Calculated properties

crystal & case & functional & remark & result \\
\hline
Al(CH$_{3}$)$_{3}$F on Mo(111) & - & RPBE//rev-vdW-DF2 & the same calculation in rev-vdW-DF2 missed its lab check; some starts fell apart, so it may be short-lived & formation energy referenced to solid Al and gas-phase CH$_{4}$, HF and H$_{2}$ -0.08 eV \\
Ru(10$\bar{1}$5) slab with adsorbed atomic C & - & rev-vdW-DF2 & this method missed its lab check & formation energy referenced to gas-phase CH$_{4}$ and H$_{2}$ 1.03 eV \\
interstitial O in amorphous InGaZnO4 (cooled at 3 K/ps) & at a site where it rests at charge 0 as a peroxide ion, with O bonded to Zn at 1.97 Å, Ga at 2.11 Å, In at 2.29 Å, and O bonded to Zn at 2.08 Å, Zn at 2.14 Å, Fermi level at the conduction band minimum, against ½O2 & HSE06 (relaxed in HSE06) & a learned potential made the glass; not checked against measurements, and a related check on crystals missed; one site in one model & charged-state formation energy (q = -2) -1.01 eV \\
CCHCHCCCHCC adsorbed on Ir(211) & - & r2SCAN+rVV10//rev-vdW-DF2 & the same calculation in rev-vdW-DF2 missed its lab check & formation energy referenced to gas-phase CH$_{4}$ and H$_{2}$ 9.71 eV \\
Rh(CH$_{2}$CHCHCH$_{2}$) on Rh(211) & - & optB88-vdW//rev-vdW-DF2 & the same calculation in rev-vdW-DF2 missed its lab check & formation energy with Rh(s), CH$_{4}$(g) and H$_{2}$(g) as reference states 2.36 eV \\
Mo(NH$_{3}$)I adsorbed on the Mo/N-terminated (001) surface of β-Mo$_{2}$N & - & RPBE//rev-vdW-DF2 & the same calculation in rev-vdW-DF2 missed its lab check & formation energy referenced to solid Mo and gas-phase HI, NH$_{3}$ and H$_{2}$ -0.86 eV \\
Sc(cyclo[CCHCHCHCH])Cp adsorbed on Sc/Si-terminated ScSi(010) (axes c < a < b) & - & RPBE//rev-vdW-DF2 & the same calculation in rev-vdW-DF2 missed its lab check; the program warned about an electronic state & formation energy with Sc(s), CH$_{4}$(g) and H$_{2}$(g) as reference states 10.69 eV \\